{"formula": "Al₅P₄As", "sg": "Imm2", "case": "at 2 GPa", "xc": "DFT-HSE06", "calculated Eg^dir [eV]": 2.085}
{"formula": "CdGa", "sg": "P-6m2", "case": "on the lattice of MgGa", "xc": "TPSS", "remark": "doubtful", "average band velocity magnitude at EF [10⁵ m/s]": 12.98}
{"formula": "Sc₃NiGa₃Ge₂", "sg": "P-62m", "xc": "DFT-PBEsol", "bulk modulus B0 [GPa]": 102}
{"formula": "Nb₅In", "sg": "P4/mmm", "case": "+2.4% biaxial strain in the (001) plane", "xc": "PET-OMat-S (machine-learned potential)", "total energy per atom referenced to zero strain [meV/atom]": 13.66, "avg. in-plane stress (+ = tension) [GPa]": 4.646}